SCAN gives GaPS2TeSe in P1 a me* of 0.83 m0. MS-B86bl predicts that MgAgAsO4 in Cmcm has a me* of 0.33 m0. GGA-PBEsol gives ordered Hg0.2Zn0.8S0.6Se0.4 in R3m (remark: doubtful: the gap is so narrow that the bands may be inverted) a me* of 0.07 m0. mBEEF gives Ge2O3 in R-3 a me* of 1.31 m0. TASK gives Cd6S5Se in Pmm2 a me* of 0.20 m0. r²SCAN predicts that SnPb2SSe2 in P-3m1 (remark: doubtful: the gap is so narrow that the bands may be inverted) has a me* of 0.12 m0. GGA-PBEsol gives Rb2LaBiTe3S in Pm (remark: doubtful) a me* of 0.28 m0. DFT-LDA predicts that ordered GeS0.25Te0.75 in C2/m (remark: doubtful: the gap is so narrow that the bands may be inverted) has a me* of 0.05 m0. GGA-PBEsol gives Mg2Hg4SeS5 in Cm a me* of 0.09 m0. DFT-LDA predicts that B2CSe in I-42d has a me* of 0.32 m0. r²SCAN predicts that ZnGePSb in Cc (remark: doubtful) has a me* of 0.17 m0. HISS gives Zn3V2O8 in P-1 a me* of 2.20 m0. r2SCAN+D3(BJ) gives Li2BaTe2 in P-3m1 (remark: doubtful) a me* of 0.58 m0. optB86b-vdW gives Rb6Te2SeS in P3 (remark: doubtful) a me* of 0.51 m0. WC gives ZnScAlSe3Te in P1 a me* of 0.57 m0. mBEEF gives Rb2ZrClI2Br3 in Fmm2 (remark: doubtful) a me* of 1.84 m0.